Task: estimate the r2SCAN result for In$_2$Ni$_2$Sc (space group P4/nmm).
Answer: field gradient Vzz (Sc) 3.29 ×10²¹ V/m², field gradient's asymmetry (Sc) 0.00, quadrupole coupling size (Sc) 17.5 MHz and highest NQR line (Sc) 3.75 MHz

Q: What does r2SCAN give for SrPt2Be2 (space group Fddd)?
A: The states at Fermi level with spin-orbit coupling is 0.08 per eV per atom.

Task: estimate the r2SCAN result for ZnAuIrNb (space group P4mm).
Answer: quadrupole coupling size (Zn) 3.61 MHz and highest NQR line (Zn) 1.08 MHz

Task: estimate the r²SCAN+rVV10 result for C$_{12}$H$_{21}$ClO$_3$Sn$_2$ (space group P-1).
Answer: volume 10 Å³ per atom